First-principles data

We ran DFT-r2SCAN on Ga₈Al (space group P1̄, no. 2) and found that its reflectance at a wavelength of 450 nm is 87 %, its reflectance at a wavelength of 550 nm is 85 %, its reflectance at a wavelength of 633 nm is 84 % and its reflectance at a wavelength of 650 nm is 84 %.